First-principles data

With DFT-r2SCAN, we obtain for N_{O}–Liᵢ in monoclinic HfO₂ [#14] (most stable configuration of each charge state) (remark: not checked against measurements) a relaxation volume ΔV_rel of the 0 charge state of 4.8 Å³, a biaxial strain coefficient of the formation energy, (001) plane, tensile strain positive, charge state q = 0 of -73 meV/% and a strain coefficient of the formation energy for uniaxial stress along [100], tension positive, charge state q = 0 of -58 meV/%.
Calculations on interstitial C next to interstitial O in diamond cubic Si [Fd-3m] (charge +1, spin 1/2, about Cs symmetry, nucleus: Si with 4 Si at 2.32 to 2.36 Å, 3.42 Å from the atom with the most spin, mean of 2 alike) with DD-PBE0 on HSE06 geometries (remark: sensitive to the k-mesh) yield a spin-up minus spin-down electron count in the atom's Voronoi cell of 0.039 electrons.
With r2SCAN+rVV10, we obtain for the reaction OH(surface) + HCl(g) → Cl(surface) + H2O(g) on hydroxylated MgO(111) with 3.3 of its 13.1 bridging OH groups per nm² replaced by Cl (A = 0.92 nm² per surface cell) (remark: not checked against measurements) an average reaction energy from zero to this coverage of -0.22 eV and a ΔEr averaged over the coverage interval starting at 1.1 nm⁻² and ending at this coverage of -0.13 eV.
Calculations on interstitial Au in α-quartz SiO2 [P3221] (in its lowest form at each charge) with DD-r2SCAN (remark: not checked against measurements) yield a (2+/+) charge transition level above the VBM of 2.22 eV, a pressure derivative of the (+2/+1) level position above the valence-band maximum of 86 meV/GPa and a pressure coefficient of the (+2/+1) transition level relative to the conduction band, as depth below the CBM of 43 meV/GPa.